Simulation summary

a-SiCN:H with 39 at.% H (modeled as Si36N22C28H54), reaction Si-H + NH3 → Si-NH2 + H2 of one molecule with one Si-H bond, at one 1.47 Å bond picked as typical, with the attacked Si bonded to 1 H and 3 N, and the leaving H to 1 Si, at the transition state by r²SCAN+rVV10 (remark: the glass is a bond-switching model) => imaginary wavenumber with the rest of the glass held still 1324 cm-1, distance from the attacked Si to the leaving H 1.88 Å, distance from the attacked Si to the molecule's N 1.89 Å, distance from the molecule's N to the transferred H 1.34 Å, distance from the leaving H to the transferred H 0.99 Å
OSG network (SiCOH) of composition Si30C10O55H30 with a third as many CH3 groups as silicon atoms, reaction Si-O + HF → Si-F + H-O of one molecule with one Si-O bond, at one 1.6 Å bond picked as typical, with the attacked Si bonded to 4 O, and the leaving O to 2 Si at an angle of 164° to the bond, at the transition state by r²SCAN+rVV10 (remark: the glass is a bond-switching model; the highest of 2 saddles; a higher saddle may lie on the way) => imaginary wavenumber with the rest of the glass held still 163 cm-1, distance from the attacked Si to the leaving O 1.76 Å, distance from the attacked Si to the molecule's F 1.93 Å, distance from the molecule's F to the transferred H 1.32 Å, distance from the leaving O to the transferred H 1.09 Å
hydrogenated amorphous SiC with 42 atomic percent hydrogen (simulated as Si40C44H60), reaction Si-C + HF → Si-F + H-C of one molecule with one Si-C bond, at one 1.95 Å bond picked as typical, with the attacked Si bonded to 1 H and 3 C, and the leaving C to 4 Si at angles of 108°, 109° and 110° to the bond, at the transition state by r²SCAN+rVV10 (remark: the glass is a bond-switching model; the highest of 2 saddles; a higher saddle may lie on the way) => imaginary wavenumber with the rest of the glass held still 326 cm-1, distance from the attacked Si to the leaving C 1.96 Å, distance from the attacked Si to the molecule's F 2.70 Å, distance from the molecule's F to the transferred H 1.21 Å, distance from the leaving C to the transferred H 1.24 Å
SiO2 glass, reaction Si-O + H2S → Si-SH + H-O of one molecule with one Si-O bond, at one 1.61 Å bond picked as typical, with the attacked Si bonded to 4 O, and the leaving O to 2 Si at an angle of 158° to the bond, at the transition state by r²SCAN+rVV10 (remark: a learned potential made the glass) => imaginary wavenumber with the rest of the glass held still 118 cm-1, distance from the attacked Si to the leaving O 1.92 Å, distance from the attacked Si to the molecule's S 2.34 Å, distance from the molecule's S to the transferred H 1.87 Å, distance from the leaving O to the transferred H 1.04 Å